clean (0001) surface of β-Si3N4, surface Si atom (bonded to 3 N, and to O of the adsorbate; 0.2 Å below the adsorbate-free surface's top heavy atom) beside reacted EtOH (split into C2H5O (on Si) and H (on N)), coverage 0.67 per nm²
functional: PBEsol ΔSCF on r²SCAN+rVV10 geometries
remark: its lab check passed, but had no case like this; the surface is metastable, as it has a lower form; other products may be lower
Si 2p3/2 BE (vs. E_vac of the adsorbate-free surface, one-point calibration to experiment): 107.14 eV
Si 2p3/2 chemical shift referenced to the substrate's own Si 2p3/2 line: 0.42 eV

bare (100)-oriented silicon surface with asymmetric dimers in a primitive (2×2) pattern, surface Si atom (bonded to 3 Si, and to Ge of the adsorbate; 0.3 Å below the adsorbate-free surface's top heavy atom) beside reacted GeH4 (split into GeH3 (on Si) and H (on Si)), coverage 0.85 per nm²
functional: HSE06 ΔSCF on r²SCAN+rVV10 geometries
remark: its lab check passed, but had no case like this; other products may be lower
Si 2p3/2 BE (vs. E_vac of the adsorbate-free surface, one-point calibration to experiment): 104.59 eV
Si 2p3/2 chemical shift referenced to the substrate's own Si 2p3/2 line: 0.29 eV

α-cristobalite SiO2(101) with 4.9 single silanols per nm², Si atom (in C5H13OSi; bonded to O and 2 C, and to O of the surface) of the adsorbed product of the step O-SiMe2(NMe2)* + iPrOH → O-SiMe2(OiPr)* + HNMe2 (earlier: SiMe2(NMe2)2 binds at O-H and loses NMe2 as HNMe2), coverage 0.61 per nm²
functional: HSE06 ΔSCF on r²SCAN+rVV10 geometries
remark: its lab check passed, but had no case like this; the product may have lower forms
Si 2p3/2 BE (vs. E_vac of the adsorbate-free surface, one-point calibration to experiment): 107.60 eV
Si 2p3/2 chemical shift referenced to the substrate's own Si 2p3/2 line: -1.09 eV

pristine (010) facet of Pnma NiSi (smallest lattice constant b), surface Si atom (bonded to 4 Ni and Si, and to Ru of the adsorbate; 0.1 Å above the adsorbate-free surface's top heavy atom) beside reacted RuCp2 (rearranged), coverage 0.89 per nm²
functional: PBEsol ΔSCF on r²SCAN+rVV10 geometries
remark: its lab check passed, but had no case like this; the thin slab distorts; the surface is metastable, as it has a lower form; other products may be lower
binding energy Eb of the silicon 2p3/2 level with respect to the Fermi energy after calibration to one experimental line: 99.73 eV
Si 2p3/2 chemical shift referenced to the substrate's own Si 2p3/2 line: -0.04 eV

bare Ru(0001) surface, Si atom (bonded to N and 3 C; one of 2 alike) of intact adsorbed SiMe3(NHSiMe3), coverage 0.99 per nm²
functional: RPBE ΔSCF on r²SCAN+rVV10 geometries
remark: its lab check passed, but had no case like this; at best metastable, as a reacted form is lower
binding energy Eb of the silicon 2p3/2 level with respect to the Fermi energy after calibration to one experimental line: 100.52 eV

pristine CoSi2(111) terminated by a complete Si–Co–Si triple layer, surface Si atom (bonded to 3 Co, and to N of the adsorbate; 0.2 Å above the adsorbate-free surface's top heavy atom) beside intact adsorbed SiH2(NHtBu)2, coverage 0.91 per nm²
functional: r²SCAN ΔSCF on r²SCAN+rVV10 geometries
remark: its lab check passed, but had no case like this; at best metastable, as a reacted form is lower
binding energy Eb of the silicon 2p3/2 level with respect to the Fermi energy after calibration to one experimental line: 99.37 eV
Si 2p3/2 chemical shift referenced to the substrate's own Si 2p3/2 line: -0.02 eV
Si 2p3/2 initial-state shift vs. the substrate line: 0.18 eV
final-state (screening) contribution to the Si 2p3/2 binding energy shift from the substrate line: -0.20 eV

bare (001) surface of C54-TiSi2, surface Si atom (bonded to 4 Ti, and to Si of the adsorbate; 0.1 Å above the adsorbate-free surface's top heavy atom) beside reacted SiHMe3 (split into C3H9Si (on Si and Ti) and H (on Si and Ti)), coverage 0.64 per nm²
functional: RPBE ΔSCF on r²SCAN+rVV10 geometries
remark: its lab check passed, but had no case like this; the thin slab distorts; the surface is metastable, as it has a lower form; other products may be lower
binding energy Eb of the silicon 2p3/2 level with respect to the Fermi energy after calibration to one experimental line: 99.25 eV
Si 2p3/2 chemical shift referenced to the substrate's own Si 2p3/2 line: 0.18 eV

bare Co(0001) surface, Si atom (in C2H6Si; bonded to 2 C, and to 3 Co of the surface) of reacted SiMe3Cl (split into C2H6Si (on Co), CH3 (on Co) and Cl (on Co)), coverage 1.19 per nm²
functional: r²SCAN ΔSCF on r²SCAN+rVV10 geometries
remark: its lab check passed, but had no case like this; other products may be lower
binding energy Eb of the silicon 2p3/2 level with respect to the Fermi energy after calibration to one experimental line: 99.16 eV

Ir(111), with a quarter layer of O in fcc hollows (2×2), Si atom (in ClHSi; bonded to H and Cl, and to O and Ir of the surface) of reacted SiH2Cl2 (split into ClHSi (on Ir and O), OH (with O from the slab, with no bond to the surface) and Cl (on Ir)), coverage 0.98 per nm²
functional: r²SCAN ΔSCF on r²SCAN+rVV10 geometries
remark: its lab check passed, but had no case like this; other products may be lower
binding energy Eb of the silicon 2p3/2 level with respect to the Fermi energy after calibration to one experimental line: 100.38 eV

dimerized (100) surface of Si0.5Ge0.5 with (2×1) periodicity and one hydrogen atom adsorbed on each dimer atom, surface Si atom (bonded to 2 Si and Ge, and to O of the adsorbate; 1.4 Å below the adsorbate-free surface's top heavy atom) beside reacted O2 (inserted into a surface Si-Si bond), coverage 0.82 per nm²
functional: r²SCAN ΔSCF on r²SCAN+rVV10 geometries
remark: one random arrangement of the alloy; other products may be lower
Si 2p3/2 BE (vs. E_vac of the adsorbate-free surface, one-point calibration to experiment): 104.71 eV
Si 2p3/2 chemical shift referenced to the substrate's own Si 2p3/2 line: 0.75 eV
Si 2p3/2 initial-state shift vs. the substrate line: 0.43 eV
final-state (screening) contribution to the Si 2p3/2 binding energy shift from the substrate line: 0.32 eV